molybdenum boron carbide (space group Cmcm, no. 63)
functional: r2SCAN meta-GGA
field gradient Vzz (B): -0.32 ×10²¹ V/m²
field gradient's asymmetry (B): 0.74
quadrupole coupling size (B): 0.316 MHz
highest NQR line (B): 0.172 MHz
field gradient Vzz (C): -0.19 ×10²¹ V/m²
field gradient's asymmetry (C): 0.11

Mg4Sc (space group I4/m, no. 87)
functional: r2SCAN meta-GGA
field gradient Vzz (Sc): -0.50 ×10²¹ V/m²
field gradient's asymmetry (Sc): 0.00
quadrupole coupling size (Sc): 2.64 MHz
highest NQR line (Sc): 0.566 MHz
field gradient Vzz (Mg): 0.53 ×10²¹ V/m²
field gradient's asymmetry (Mg): 0.04

titanium tellurite (space group Ia-3, no. 206)
functional: r2SCAN meta-GGA
field gradient Vzz (Ti): -0.82 ×10²¹ V/m²
field gradient's asymmetry (Ti): 0.00
quadrupole coupling size (Ti): 4.90 MHz
highest NQR line (Ti): 1.05 MHz
field gradient Vzz (Te): -49.9 ×10²¹ V/m²
field gradient's asymmetry (Te): 0.48

GaYbGe (space group P63/mmc, no. 194)
functional: r2SCAN meta-GGA
field gradient Vzz (Ga): 2.18 ×10²¹ V/m²
field gradient's asymmetry (Ga): 0.00
quadrupole coupling size (Ga): 9.02 MHz
highest NQR line (Ga): 4.51 MHz
field gradient Vzz (Ge): -3.63 ×10²¹ V/m²
field gradient's asymmetry (Ge): 0.00

Sr7SiN6 (space group Pbcn, no. 60)
functional: r2SCAN meta-GGA
field gradient Vzz (Si): -0.33 ×10²¹ V/m²
field gradient's asymmetry (Si): 0.76

Pu2CrTl3Se6 (space group C2/m, no. 12)
functional: r²SCAN+rVV10
field gradient Vzz (Cr): 1.09 ×10²¹ V/m²
field gradient's asymmetry (Cr): 0.77
quadrupole coupling size (Cr): 3.94 MHz
highest NQR line (Cr): 2.15 MHz

Bi2ErO4I (space group P4/mmm, no. 123)
functional: r2SCAN meta-GGA
field gradient Vzz (Bi): -21.7 ×10²¹ V/m²
field gradient's asymmetry (Bi): 0.00
quadrupole coupling size (Bi): 222 MHz
highest NQR line (Bi): 36.9 MHz
field gradient Vzz (O): 6.32 ×10²¹ V/m²
field gradient's asymmetry (O): 0.82

Th5Sb4As (space group R-3m)
functional: r²SCAN+rVV10
field gradient Vzz (As): -0.19 ×10²¹ V/m²
field gradient's asymmetry (As): 0.00
quadrupole coupling size (As): 1.41 MHz
highest NQR line (As): 0.705 MHz